Simulation summary

Calculations on AlIn$_2$MgBa [I-4m2] with r²SCAN yield an average net Bader charge per Ba atom of 1.21 e, an average net Bader charge per Mg atom of 1.39 e, an average net Bader charge per In atom of -1.37 e and an average net Bader charge per Al atom of 0.14 e.

Calculations on MnPdTe3 [Pm] with r²SCAN+rVV10 yield an average net Bader charge per Mn atom of 0.86 e, an average net Bader charge per Pd atom of -0.22 e and an average net Bader charge per Te atom of -0.21 e.

Calculations on NiReF6 [R-3] with r²SCAN+U yield an average net Bader charge per Ni atom of 1.54 e, an average net Bader charge per Re atom of 2.58 e and an average net Bader charge per F atom of -0.69 e.

With r²SCAN, we obtain for AgPt$_2$Ba$_6$ [R3] an average net Bader charge per Ba atom of 0.89 e, an average net Bader charge per Pt atom of -1.94 e and an average net Bader charge per Ag atom of -1.44 e.

Calculations on Rh$_2$La$_3$ [P-3m1] with r²SCAN yield an average net Bader charge per La atom of 1.10 e and an average net Bader charge per Rh atom of -1.65 e.

Calculations on RbYSeO$_3$Cl$_2$ [P-1] with r²SCAN yield an average net Bader charge per Rb atom of 0.89 e, an average net Bader charge per Y atom of 2.28 e, an average net Bader charge per Se atom of 2.10 e, an average net Bader charge per Cl atom of -0.80 e and an average net Bader charge per O atom of -1.22 e.

With r²SCAN, we obtain for RhCeSb [Pnma] an average net Bader charge per Ce atom of 1.47 e, an average net Bader charge per Rh atom of -0.99 e and an average net Bader charge per Sb atom of -0.47 e.

Calculations on C2H8Br2N2Zn [Ima2] with r²SCAN+rVV10 yield an average net Bader charge per N atom of -1.16 e, an average net Bader charge per H atom of 0.23 e, an average net Bader charge per Zn atom of 1.10 e, an average net Bader charge per C atom of 0.33 e and an average net Bader charge per Br atom of -0.64 e.

Calculations on Sn(SeO3)2 [P21/c] with r²SCAN yield an average net Bader charge per Sn atom of 2.67 e, an average net Bader charge per Se atom of 2.16 e and an average net Bader charge per O atom of -1.17 e.

With r²SCAN, we obtain for TiZrSb [I4/mmm] an average net Bader charge per Zr atom of 1.19 e, an average net Bader charge per Ti atom of 0.73 e and an average net Bader charge per Sb atom of -1.92 e.

Calculations on Rh$_6$CaAs$_4$ [P-6m2] with r²SCAN yield an average net Bader charge per Ca atom of 1.41 e, an average net Bader charge per Rh atom of -0.19 e and an average net Bader charge per As atom of -0.06 e.

With r²SCAN, we obtain for PdBa$_2$O$_3$ [Immm] an average net Bader charge per Ba atom of 1.51 e, an average net Bader charge per Pd atom of 0.72 e and an average net Bader charge per O atom of -1.25 e.

With r²SCAN, we obtain for WBi$_2$YO$_8$ [Cmmm] an average net Bader charge per Y atom of 2.29 e, an average net Bader charge per Bi atom of 2.14 e, an average net Bader charge per W atom of 3.13 e and an average net Bader charge per O atom of -1.21 e.

Calculations on AgMgBaSb$_2$ [I-4m2] with r²SCAN+rVV10 yield an average net Bader charge per Ba atom of 1.32 e, an average net Bader charge per Mg atom of 1.56 e, an average net Bader charge per Ag atom of -0.34 e and an average net Bader charge per Sb atom of -1.27 e.

Calculations on K2MgMnCl6 [R-3m] with r²SCAN+U+rVV10 yield an average net Bader charge per K atom of 0.90 e, an average net Bader charge per Mg atom of 1.74 e, an average net Bader charge per Mn atom of 1.45 e and an average net Bader charge per Cl atom of -0.83 e.

Calculations on PdScAs [P2$_1$/m] with r²SCAN yield an average net Bader charge per Sc atom of 1.62 e, an average net Bader charge per Pd atom of -0.55 e and an average net Bader charge per As atom of -1.06 e.

With r²SCAN, we obtain for InNiMg$_3$ [Pmma] an average net Bader charge per Mg atom of 1.44 e, an average net Bader charge per Ni atom of -2.72 e and an average net Bader charge per In atom of -1.60 e.

Calculations on V$_2$FeTe$_4$ [C2/m] with r²SCAN yield an average net Bader charge per Fe atom of 0.74 e, an average net Bader charge per V atom of 1.12 e and an average net Bader charge per Te atom of -0.75 e.

Calculations on Zn$_3$Pt$_4$Mn [I4/mmm] with r²SCAN yield an average net Bader charge per Mn atom of 1.04 e, an average net Bader charge per Pt atom of -0.74 e and an average net Bader charge per Zn atom of 0.64 e.

Calculations on C$_{18}$H$_{16}$CoN$_{14}$O$_2$ [P-1] with r²SCAN+rVV10 yield an average net Bader charge per Co atom of 1.45 e, an average net Bader charge per C atom of 0.78 e, an average net Bader charge per O atom of -1.24 e, an average net Bader charge per N atom of -1.22 e and an average net Bader charge per H atom of 0.26 e.

With r²SCAN, we obtain for LuPrO$_3$ perovskite an average net Bader charge per Pr atom of 2.17 e, an average net Bader charge per Lu atom of 2.16 e and an average net Bader charge per O atom of -1.44 e.

Calculations on AuK$_4$Rb$_2$O [P1] with r²SCAN yield an average net Bader charge per Rb atom of 0.56 e, an average net Bader charge per K atom of 0.42 e, an average net Bader charge per Au atom of -1.26 e and an average net Bader charge per O atom of -1.53 e.

Calculations on ReCsCl$_6$ [R-3] with r²SCAN+rVV10 yield an average net Bader charge per Cs atom of 0.89 e, an average net Bader charge per Re atom of 1.99 e and an average net Bader charge per Cl atom of -0.48 e.

With r²SCAN+rVV10, we obtain for CuAgI$_2$ [Pmn2$_1$] an average net Bader charge per Ag atom of 0.32 e, an average net Bader charge per Cu atom of 0.38 e and an average net Bader charge per I atom of -0.35 e.